Computed values

r2SCAN predicts that Ca2AgZn6 [Fm-3m] has a mean Bader basin volume V_Bader of Ca of 14.5 Å3, a mean Bader basin volume V_Bader of Ag of 23.2 Å3 and a mean Bader basin volume V_Bader of Zn of 20.7 Å3.
r2SCAN+rVV10 gives AuScSnSe3 [Pnma, orthorhombic] a mean Bader basin volume V_Bader of Au of 25.7 Å3, a mean Bader basin volume V_Bader of Sc of 11.0 Å3, a mean Bader basin volume V_Bader of Sn of 21.6 Å3 and a mean Bader basin volume V_Bader of Se of 29.5 Å3.
r2SCAN predicts that Mg2TiRh3 [Cmmm, orthorhombic] has a mean Bader basin volume V_Bader of Mg of 5.1 Å3, a mean Bader basin volume V_Bader of Ti of 9.2 Å3 and a mean Bader basin volume V_Bader of Rh of 22.8 Å3.
r2SCAN predicts that HfRhAl5 [P4/mmm, tetragonal] has a mean Bader basin volume V_Bader of Hf of 16.5 Å3, a mean Bader basin volume V_Bader of Rh of 34.9 Å3 and a mean Bader basin volume V_Bader of Al of 13.0 Å3.
r2SCAN+U predicts that 6H-perovskite Ba3NiIr2O9 has a mean Bader basin volume V_Bader of Ba of 21.8 Å3, a mean Bader basin volume V_Bader of Ni of 8.5 Å3, a mean Bader basin volume V_Bader of Ir of 11.0 Å3 and a mean Bader basin volume V_Bader of O of 12.1 Å3.
r2SCAN predicts that Rb3Pm2ErO6 [C2/m] has a mean Bader basin volume V_Bader of Rb of 23.6 Å3, a mean Bader basin volume V_Bader of Pm of 16.6 Å3, a mean Bader basin volume V_Bader of Er of 13.2 Å3 and a mean Bader basin volume V_Bader of O of 16.2 Å3.
r2SCAN predicts that CuNbSe2 [P21/m, monoclinic] has a mean Bader basin volume V_Bader of Cu of 13.1 Å3, a mean Bader basin volume V_Bader of Nb of 14.5 Å3 and a mean Bader basin volume V_Bader of Se of 24.0 Å3.
r2SCAN+rVV10 gives KCuTeSe3 [P21/m, monoclinic] a mean Bader basin volume V_Bader of K of 21.2 Å3, a mean Bader basin volume V_Bader of Cu of 13.8 Å3, a mean Bader basin volume V_Bader of Te of 22.1 Å3 and a mean Bader basin volume V_Bader of Se of 33.3 Å3.
r2SCAN predicts that G-phase Ta6Fe16Si7 has a mean Bader basin volume V_Bader of Ta of 15.1 Å3, a mean Bader basin volume V_Bader of Fe of 11.4 Å3 and a mean Bader basin volume V_Bader of Si of 12.8 Å3.
r2SCAN gives Sc5MgZn3 [P63/mcm, hexagonal] a mean Bader basin volume V_Bader of Sc of 13.8 Å3, a mean Bader basin volume V_Bader of Mg of 9.4 Å3 and a mean Bader basin volume V_Bader of Zn of 33.8 Å3.
r2SCAN gives Ti2VCo3 [P4/mmm, tetragonal] a mean Bader basin volume V_Bader of Ti of 9.7 Å3, a mean Bader basin volume V_Bader of V of 10.7 Å3 and a mean Bader basin volume V_Bader of Co of 15.8 Å3.
r2SCAN+U gives Cr2Ti3Sb(PO4)6 [P1, triclinic] a mean Bader basin volume V_Bader of Cr of 12.8 Å3, a mean Bader basin volume V_Bader of Ti of 7.4 Å3, a mean Bader basin volume V_Bader of Sb of 15.9 Å3, a mean Bader basin volume V_Bader of P of 2.8 Å3 and a mean Bader basin volume V_Bader of O of 15.6 Å3.